Computed values

Within r2SCAN, an O atom (bonded to 2 In and 1 Ga at 1.84 to 2.13 Å) in InGaZnO4 (amorphous, quench rate = 3 K/ps) (defect-free, quenched sample 7) (remark: such values missed their lab check; a learned potential made the glass) is found to have a ¹⁷O NMR quadrupolar coupling parameter C_Q of 5.13 MHz and an asymmetry parameter η of the electric field gradient tensor of 0.81.